First-principles data

compound  symmetry  system  method  result
CuIn4AlO8  F-43m, #216  -  HSE06 hybrid DFT  density of states within about 0.4 eV of the Fermi level 0.332 states/eV per atom; largest spin moment on one atom 0.047 μB
Ta2WVS8  Pmm2  Te substituting for S (next to 1 Ta and 2 V), 1 in 16  v2-sregTM  density of states within about 0.4 eV of the Fermi level 0.393 states/eV per atom; spin polarisation near the Fermi level -7.34 %; net spin moment of the cell 3.497 μB; largest spin moment on one atom 1.134 μB